Relaxed structures from a DFT study of interstitial O near the interface of amorphous Al2O3 on amorphous InGa3Zn2O8

They can include metastable forms and reference structures, such as a clean host or a free molecule. Learned potentials proposed many of the starting structures, and made any amorphous part.

A periodic cell (Al104Ga60In20O317Zn40), relaxed in HSE06:
541
Lattice="11 11 0 -11 11 0 0 0 25.3497" pbc="T T T"
O -3.128 9.343 0.231
O 7.857 9.36 0.191
Ga -2.624 14.941 0.212
Ga -2.671 3.916 0.266
O 0.289 9.888 0.282
O 0.272 20.906 0.259
In 2.529 3.882 0.389
In 2.529 14.893 0.381
O 5.59 7.171 0.615
Zn 7.494 11.292 0.626
O -5.38 7.177 0.726
Zn -3.44 11.291 0.698
Zn -7.403 11.661 0.674
Zn 3.597 11.692 0.68
Ga -1.411 9.068 0.93
Ga -5.454 16.225 0.926
Ga 5.53 16.232 0.942
Ga -1.423 20.088 0.906
Ga 3.443 7.312 0.984
Ga 3.422 18.329 0.984
O 3.688 5.445 1.111
O -2.049 5.475 1.119
O -2.06 16.498 1.125
O 3.676 16.462 1.108
In -0.016 6.181 1.248
O 1.521 7.705 1.188
O -5.183 14.179 1.19
O 5.79 14.186 1.181
In -0.028 17.189 1.228
O 1.5 18.717 1.167
O -2 2.843 1.604
O -2.023 13.86 1.592
Zn -0.074 13.875 1.648
O 0.349 0.995 1.739
Zn -0.054 2.88 1.672
O -7.719 10.095 1.726
O 3.29 10.117 1.726
O 0.351 11.99 1.726
O -8.01 13.294 1.652
O 2.975 13.318 1.667
Zn -9.569 9.691 1.874
Zn 1.45 9.693 1.892
O -2.009 10.527 2.134
O 8.974 10.548 2.102
O 6.269 11.364 2.148
O -4.708 11.334 2.18
O 0.757 4.483 2.334
O -1.126 7.776 2.328
O 0.722 15.48 2.334
O -1.136 18.799 2.301
Ga -4.938 13.078 2.601
Ga 6.032 13.1 2.606
O -7.074 7.803 2.748
O 3.95 7.813 2.724
O -5.018 5.496 2.78
Zn -2.7 6.379 2.767
O -5.004 16.524 2.751
Zn -2.696 17.407 2.768
O 7.242 8.015 3.032
O -3.748 7.974 3.097
Ga -0.698 11.371 3.121
Ga 10.265 11.388 3.121
Zn -2.285 3.618 3.313
Ga -5.39 7.275 3.307
Ga 5.624 7.294 3.303
Zn -2.323 14.661 3.279
Ga -7.141 9.855 3.436
Ga 3.852 9.903 3.438
In 7.282 10.021 3.414
Ga -8.151 13.018 3.433
In -3.709 9.982 3.457
Ga 2.812 13.04 3.451
O 0.381 9.829 3.588
O 0.361 20.846 3.563
O -6.329 13.537 3.836
O 0.975 6.736 3.87
O -3.715 13.416 3.938
O 7.266 13.429 3.931
O 4.643 13.543 3.856
Zn -6.207 15.566 3.87
Zn 4.766 15.583 3.918
O 0.945 17.737 3.852
Ga -0.295 19.084 3.931
Ga -0.277 8.071 3.953
Ga 1.287 4.832 4.064
O -8.099 11.356 4.104
O 2.849 11.37 4.109
Ga 1.239 15.831 4.067
O -1.018 1.86 4.26
O -2.311 5.213 4.302
Zn 2.827 7.151 4.276
O -0.989 12.807 4.269
O -2.336 16.226 4.299
Zn 2.792 18.133 4.299
O -5.575 9.727 4.372
O 5.428 9.792 4.354
O 1.786 2.964 4.542
O 3.13 5.221 4.644
O 1.737 13.964 4.57
O 3.084 16.208 4.662
O -2.381 10.636 4.939
O 8.613 10.691 4.898
O -8.046 8.918 4.996
O 2.979 8.935 4.976
O -5.873 7.195 5.135
O 5.15 7.244 5.112
Zn 1.614 10.338 5.117
Zn -9.389 10.36 5.063
Ga -2.681 12.48 5.2
Ga 8.279 12.517 5.22
Ga -5.501 13.44 5.544
O -0.967 7.988 5.617
Ga 5.448 13.455 5.572
O -5.103 15.252 5.589
O 5.888 15.257 5.622
O -1.019 19.007 5.576
Zn -0.318 2.926 5.844
O 0.534 4.7 5.792
O 0.495 15.711 5.802
Ga 4.647 8.888 5.931
Zn -0.305 13.914 5.85
Ga -6.397 8.824 5.955
O -4.347 12.137 6.117
O 6.626 12.181 6.143
In -3.21 4.972 6.206
In -3.215 15.942 6.223
Zn 4.792 5.867 6.346
Zn 4.785 16.865 6.434
O -2.256 2.853 6.496
In 2.453 3.832 6.482
O -2.231 13.819 6.47
In 2.411 14.891 6.512
Zn -0.252 6.317 6.591
In 9.036 9.55 6.632
Zn -0.303 17.34 6.595
O 0.587 21.329 6.625
In -1.9 9.52 6.682
O 0.613 10.273 6.707
O -6.935 13.42 6.719
O 4.011 13.463 6.738
O -6.459 10.409 6.973
O 4.502 10.479 6.956
O 6.995 9.182 7.105
O -3.909 9.134 7.237
O 0.961 2.485 7.382
Ga -4.695 10.779 7.362
Ga 6.271 10.84 7.411
O 1.329 18.076 7.385
O -1.819 5.702 7.467
O 1.327 7.046 7.484
O 0.943 13.51 7.459
O -1.854 16.708 7.47
O -4.713 17.055 7.598
O 3.643 5.065 7.685
O -4.706 5.987 7.662
O 4.184 8.069 7.702
Zn -9.489 11.603 7.719
O 3.592 16.1 7.746
Ga 0.852 19.773 7.671
O -6.78 8.018 7.764
Ga 0.872 8.742 7.799
Zn 1.43 11.628 7.778
O -2.111 11.216 8.034
O 8.749 11.228 8.05
O -0.904 19.824 8.301
O -0.892 8.794 8.443
Ga -6.538 12.89 8.43
In -2.959 13.152 8.439
Ga 4.379 12.936 8.453
In 7.991 13.209 8.482
Ga 3.813 9.8 8.612
Zn 2.905 6.696 8.652
In 6.131 7.856 8.668
Ga -7.142 9.757 8.656
O -4.873 12.11 8.695
O 6.062 12.188 8.722
Zn 2.823 17.726 8.682
In -4.831 7.787 8.797
O -8.972 9.495 8.844
O -3.931 14.947 8.806
Ga -5.592 15.827 8.845
O -7.846 11.714 8.852
O 3.094 11.732 8.869
O 2.032 9.459 8.984
Ga 5.415 15.822 8.964
Ga 0.323 2.718 9.136
O -3.911 3.978 9.083
Zn -2.242 5.101 9.239
Ga 0.35 13.753 9.233
Zn -2.246 16.023 9.244
O 0.252 0.851 9.516
O -1.381 3.187 9.522
O -1.389 14.156 9.514
O -5.524 9.653 9.627
O 5.434 9.725 9.559
O -6.523 14.284 9.628
Ga -1.388 10.894 9.737
Ga 9.584 10.949 9.724
O 0.263 11.86 9.663
O 4.43 14.304 9.665
O 1.565 3.892 9.815
Ga -1.477 18.935 9.786
O 4.817 6.303 9.864
Ga -1.494 7.83 9.879
O 1.569 14.952 9.92
O -3.274 18.669 9.946
O -6.148 6.292 9.984
O -3.203 7.198 9.963
O -0.92 17.253 10.075
O -0.875 6.18 10.35
Zn -9.129 11.007 10.298
Zn 1.937 11.104 10.402
O -2.766 11.935 10.52
O 8.185 11.986 10.533
Zn -4.698 11.194 10.57
Zn 6.236 11.244 10.583
O 2.07 17.927 10.622
O 2.219 6.835 10.657
Ga 3.048 3.249 10.773
O -1.087 20.469 10.819
O -1.214 9.417 10.921
Ga 3.065 14.382 10.898
In 0.617 16.482 11.126
In 0.773 5.314 11.173
O -8.03 9.796 11.272
O 2.946 9.851 11.393
O -8.565 12.674 11.473
Ga 4.249 6.246 11.631
O 2.463 12.773 11.595
O -3.066 15.331 11.638
In -1.877 2.483 11.689
In -1.855 13.459 11.721
Zn -3.173 6.218 11.771
Ga 2.222 8.284 11.847
Ga 4.429 17.344 11.787
Zn -3.497 18.268 11.79
Ga 2.171 19.305 11.885
O 3.343 4.598 12.006
O -0.205 14.679 12
O -0.04 3.35 12.093
O -5.649 12 12.054
O 3.65 15.635 12.12
O -2.773 4.366 12.195
O 5.419 11.843 12.233
O -2.444 16.496 12.335
O -0.573 0.611 12.383
O 5.952 6.238 12.383
O -4.921 6.851 12.443
Zn -7.301 11.137 12.475
Zn 3.73 11.093 12.644
Ga 1.047 1.431 12.732
Ga -1.141 9.022 12.743
Ga -0.97 20.706 12.733
O -0.566 12.079 12.802
O 3.562 7.493 12.898
O -2.503 7.786 12.938
O 0.633 8.246 12.893
O 8.309 8.617 12.921
O 3.496 18.501 12.949
Ga 1.189 12.525 12.951
O 0.607 19.478 12.992
Al -4.044 15.977 13.086
O 0.68 5.537 13.242
O 0.644 16.762 13.235
Ga -4.741 12.877 13.377
O -5.167 14.655 13.424
Ga -4.256 8.218 13.526
O -8.968 11.027 13.511
O -2.92 12.828 13.479
Zn 4 4.151 13.744
O 2.06 11.073 13.667
Ga 6.325 12.46 13.741
O 8.244 12.954 13.735
O 6.14 14.385 13.742
Al 0.077 15.162 13.665
Al 0.136 3.974 13.82
O -4.436 10.002 13.764
Zn 4.345 15.045 13.815
Al -3.151 3.993 13.889
O 1.259 2.632 14.07
O 1.282 13.95 14.077
Al 0.746 6.99 14.174
Al 0.656 18.178 14.248
O -1.267 10.007 14.279
Ga 7.251 8.959 14.369
O 6.594 10.639 14.449
Ga -1.568 11.912 14.506
O -1.436 4.037 14.631
O 9.753 10.194 14.557
Al 3.809 7.54 14.716
O -3.624 16.661 14.713
Al -7.277 7.506 14.778
O -1.268 15.335 14.757
O -3.498 5.54 14.856
O 4.261 5.755 14.99
Ga 9.349 11.975 14.964
O 4.246 16.743 14.984
O -5.145 7.634 15.122
O 5.804 7.795 15.118
O -7.57 9.293 15.084
Al -8.945 10.449 15.139
O -5.415 12.414 15.095
O 2.135 6.803 15.18
O -0.641 7.271 15.179
O 3.384 9.27 15.16
O 2.068 17.826 15.23
O -0.826 18.281 15.24
Al 2.059 10.49 15.323
Al -4.492 10.855 15.274
Al -1.962 16.872 15.336
O 3.306 3.45 15.485
O 5.468 12.55 15.476
O 3.318 14.501 15.515
Al -5.116 5.861 15.684
Al 5.883 5.931 15.707
Al -2.18 6.494 15.688
Al -1.01 8.987 15.715
Al 1.519 2.499 15.839
O 0.86 4.296 15.842
O -0.507 12.942 15.797
Al 2.561 5.166 15.859
O -2.883 11.301 15.905
Al 1.451 13.593 15.865
Al 2.593 16.179 15.871
O -0.397 1.947 16.044
O 8.132 8.628 16.021
Al -1.075 20.012 15.987
O 0.738 20.566 16.009
O -2.622 8.236 16.074
O 0.611 9.684 16.099
O -8.67 11.933 16.057
O 2.253 12.043 16.109
Al 6.409 11.245 16.213
Al -6.161 13.728 16.153
O 0.966 15.325 16.222
O 8.198 11.455 16.312
Al -1.035 3.693 16.413
Al 4.737 13.868 16.381
Al -1.238 14.485 16.435
O -5.197 9.827 16.503
O -5.181 15.186 16.471
O 5.826 15.254 16.609
Al -4.29 8.269 16.734
Al -6.853 9.348 16.715
Al 4.033 9.271 16.836
O -2.739 3.046 16.936
Al 6.61 8.261 16.907
O 5.666 9.806 16.86
O -2.058 16.13 16.944
O -1.847 5.303 16.966
O -6.869 7.647 17.013
O -2.936 13.811 16.951
O 4.101 7.574 17.104
O -4.17 6.438 17.196
O -4.298 17.442 17.231
Al -3.573 4.555 17.345
Al -3.673 15.379 17.374
Al -2.954 12.149 17.467
O 2.627 5.291 17.607
O -8.02 10.174 17.63
O 2.823 10.214 17.568
O -6.582 12.948 17.642
O 2.767 16.359 17.626
Al 8.145 12.502 17.71
Al 1.223 20.607 17.741
O 1.681 2.582 17.776
O 4.18 13.14 17.842
Al 1.091 9.617 17.861
Al -8.203 12.009 17.897
O 1.523 13.553 17.876
O 6.503 12.024 18.024
Al 2.663 12.06 17.985
O -0.757 20.142 18.066
O -0.51 3.537 18.235
Al 2.909 6.939 18.204
O -0.742 14.429 18.224
Al 1.303 15.386 18.181
Al 2.975 18.015 18.172
O 1.476 18.954 18.242
O 1.489 7.955 18.286
O -4.378 11.591 18.348
Al 1.29 4.345 18.403
O -0.669 9.115 18.366
Al 0.082 1.839 18.52
O -4.018 8.578 18.464
O -10.008 11.202 18.547
O -1.576 11.805 18.521
O 0.19 16.716 18.546
O 6.972 8.487 18.625
Al -0.038 12.838 18.642
O 0.254 5.764 18.702
O 0.942 11.232 18.667
O 9.487 11.965 18.679
Al -1.446 16.031 18.949
Al -0.17 18.414 18.949
Al -1.42 5.104 18.994
Al -3.638 6.879 18.964
Al -3.658 17.761 18.977
O -3.363 4.781 19.091
Al -0.157 7.466 19.068
O -3.455 15.777 19.093
O -1.912 17.829 19.105
O -1.907 6.879 19.18
Al -5.763 12.54 19.201
Al 5.186 12.578 19.213
Al 9.571 10.298 19.339
Al -4.522 10.065 19.404
Al -1.468 10.273 19.442
O 4.674 9.247 19.646
O -7.488 11.915 19.644
O -6.154 9.334 19.672
O 3.434 11.852 19.708
O 3.527 6.724 19.827
Al 6.407 9.754 19.77
O 3.555 17.838 19.806
O 1.957 15.285 20.03
O 1.997 4.216 20.107
O -4.944 6.431 20.077
O -4.944 13.885 20.139
O 0.639 1.884 20.231
O 6.043 6.416 20.166
O 8.1 10.172 20.241
O 6.064 13.878 20.193
O -2.972 10.071 20.287
O 0.513 12.913 20.343
Al -9.89 11.136 20.451
Al 1.032 11.165 20.542
O 5.86 11.414 20.464
Al -4.776 15.665 20.545
Al 6.241 15.677 20.513
Al 4.91 7.743 20.645
O -8.776 9.739 20.584
O 2.082 9.687 20.616
O -5.203 11.45 20.637
O -1.112 4.704 20.711
Al -5.995 7.815 20.661
Al 3.749 10.373 20.665
Al -7.099 10.461 20.678
O -1.129 15.687 20.678
O 0.289 18.484 20.661
O 0.244 7.463 20.797
Al 3.025 16.499 20.798
O -0.425 21.3 20.76
Al 3.026 5.443 20.888
O -0.532 10.397 20.887
Al 1.409 14.084 21.219
Al 1.432 2.99 21.269
O 4.463 4.55 21.413
O 6.376 8.752 21.379
O 4.458 15.609 21.373
Al 6.693 12.708 21.513
Al -4.33 12.792 21.479
Al 0.145 16.82 21.526
Al 1.832 19.142 21.521
Al 0.147 5.778 21.592
Al 1.778 8.124 21.593
O -4.649 8.525 21.657
O -7.311 8.212 21.9
O 3.658 8.223 21.901
Al -3.299 9.522 21.934
Al 7.759 9.676 21.922
O 8.358 13.382 21.946
O 1.902 17.258 21.924
O -3.733 4.899 22.034
O 1.901 6.221 21.987
O -2.655 13.314 21.977
O -3.717 15.839 22.032
Al -2.072 4.217 22.117
Al -2.034 15.182 22.134
O 2.771 13.463 22.234
O -9.884 11.411 22.255
O 1.114 11.373 22.33
O -8.198 13.413 22.272
O 0.54 3.952 22.407
O 3.999 10.937 22.436
O 0.522 15.016 22.392
O -6.979 10.912 22.49
Al 4.233 14.384 22.629
Al -0.257 21.208 22.582
Al -0.289 10.165 22.655
Al -6.755 14.34 22.673
O -1.795 20.11 22.747
O -1.808 9.003 22.756
O 7.103 11.15 22.755
O 5.705 13.429 22.833
O -1.116 17.056 22.753
O -1.12 5.916 22.878
O -3.797 11.063 22.872
O -5.27 13.413 22.854
Al -8.415 11.789 23.044
Al 2.586 11.847 23.04
O 0.91 19.84 23.025
O 0.899 8.81 23.083
O 5.127 6.441 23.281
Al -4.363 5.776 23.44
Al -4.326 16.765 23.415
O -5.935 6.387 23.457
Al -6.705 7.917 23.492
Al 4.283 7.914 23.492
Al -5.525 10.795 23.533
Al 5.45 10.828 23.481
Al -2.476 12.328 23.463
Al -1.649 18.493 23.525
Al -1.664 7.423 23.578
Al 8.755 12.728 23.556
O -1.668 3.578 23.931
O -0.977 11.458 23.904
O 10.078 11.57 23.881
O -1.671 14.781 23.931
O -3.342 7.095 24.047
O -3.337 18.137 23.966
Al 0.099 3.982 24.068
O 5.491 9.144 24.054
Al 0.094 14.98 24.058
O -5.534 9.14 24.163
O -6.863 14.483 24.422
O 4.112 14.476 24.395
O 2.969 8.011 24.644
O 2.961 19.034 24.639
O -8.839 11.545 24.694
O 2.175 11.575 24.698
Al 5.757 13.581 24.744
O -4.292 4.586 24.817
Al 1.133 8.379 24.809
Al -5.216 13.569 24.772
O -4.298 15.602 24.812
Al 1.129 19.399 24.768
O 5.175 11.847 24.891
O -5.821 11.851 24.91
O -3.406 12.895 24.864
O 7.573 12.934 24.866
O 0.97 5.166 25.008
O -0.651 7.686 25.009
Al 6.658 8.193 25.011
O 0.971 16.156 25.009
O -0.656 18.715 24.975
O 0.607 2.62 25.082
Al -4.343 8.18 25.07
O 0.564 13.599 25.055
Al 0.463 0.764 25.23
Al 0.46 11.754 25.217
